When monoclinic FeAsTe (space group P21/c) is calculated with PBEsol, the calculated band gap is 0.63 eV.
When tetragonal BaAgSi6 (space group P4/mmm) (using the BaAgGa6 cell parameters) is calculated with HISS+SOC, the calculated band gap is 0.00 eV.
When monoclinic InBr2 (space group C2/m) is calculated with rVV10, the calculated band gap is 1.75 eV.
We ran HSE06 on tetragonal ZnTlAlS4 (space group I-4) and found that its calculated band gap is 2.39 eV.
When Ti2AgAl3 (space group Cmmm) is calculated with vdW-DF3-opt1, the calculated band gap is 0.00 eV.
We ran evGW@r2SCAN on monoclinic Sc2GaAlN4 (space group P2/m) (uniaxial strain ∥ [100]: +1%) and found that its calculated band gap is 2.73 eV.
When wakefieldite (YVO4) ((001)-plane biaxial strain: -4.5%, cell clamped out of plane) is calculated with DD-r2SCANH, the calculated band gap is 5.55 eV. As measured, unstrained YVO4 (I41/amd) has a band gap of 3.5 eV (host of activated phosphor).
We ran GW (G0W0@HSE06) on triclinic BaAl2SiSe6 (space group P1) and found that its calculated band gap is 3.98 eV.
When Zr2VC3 (space group P-3m1) is calculated with revTPSS, the calculated band gap is 0.00 eV.
We ran HSE06 on LiTiPdAl (space group F-43m) and found that its calculated band gap is 1.13 eV.
We ran rVV10 on monoclinic MoI3 (space group C2/m) and found that its calculated band gap is 0.99 eV.
We ran SG4 on tetragonal RbNaMg2Sb2 (space group P4mm) (using the RbNaMg2As2 cell parameters) and found that its calculated band gap is 0.77 eV.
When rhombohedral AlGaSnI6 (space group R3) (uniaxial strain ∥ [1-100]: +1%) is calculated with r2SCAN50, the calculated band gap is 4.94 eV.
When rhombohedral Ag2SnTeO6 (space group R3) is calculated with HSE06, the calculated band gap is 1.89 eV.
We ran HSE06 on monoclinic Cd3PBrI2 (space group Pm) (uniaxial strain ∥ [010]: +0.75%) and found that its calculated band gap is 2.17 eV.
We ran LDA on Sr2MgAlIn2 (space group Cm) (+2.25% uniaxial strain along [010]) and found that its calculated band gap is 0.00 eV.
When YGaSe3 (space group R3m) is calculated with SCAN0, the calculated band gap is 2.02 eV.
We ran HSEsol on ZnZrRuRh (space group F-43m) and found that its calculated band gap is 0.00 eV.
We ran r²SCAN on tetragonal Li2RaSnSe4 (space group I-42m) and found that its calculated band gap is 2.17 eV.
When orthorhombic RbPS3 (space group Immm) is calculated with revPBE0, the calculated band gap is 3.76 eV.
When monoclinic In4TeS3 (space group Pm) is calculated with HSE12, the calculated band gap is 1.27 eV.
When orthorhombic LiHfNO (space group Pmmn) is calculated with HSE06, the calculated band gap is 3.09 eV.
We ran optB88-vdW on orthorhombic CrIr5 (space group Cmmm) (using the CrCu5 cell parameters) and found that its calculated band gap is 0.00 eV.
We ran r2SCANh on KHS (space group Cmcm) and found that its calculated band gap is 4.32 eV.